| crystal | symmetry | method | result |
|---|---|---|---|
| Mn2SrTl3Cl9 | P-3m1 | r²SCAN+U+rVV10 | band centre from the valence band top (filled shells, Cl 3p) -1.89 eV |
| SnZnAsP | Cc | r2SCAN | band centre from the valence band top (filled shells, As 4s) -10.84 eV; electrons per atom (filled shells, As 4p) 4.0; band centre from the valence band top (filled shells, As 4p) -2.76 eV; electrons per atom (filled shells, P 3p) 4.1; band centre from the valence band top (filled shells, P 3p) -3.09 eV |
| Mn2TlBr6 | P-31m | r²SCAN+U+rVV10 | band centre from the valence band top (filled shells, Br 4p) -2.29 eV |
| HgCuTlSe2 | P2/c | r²SCAN+rVV10 | band centre from the valence band top (filled shells, Hg 5d) -7.37 eV; electrons per atom (filled shells, Se 4p) 4.8; band centre from the valence band top (filled shells, Se 4p) -3.09 eV |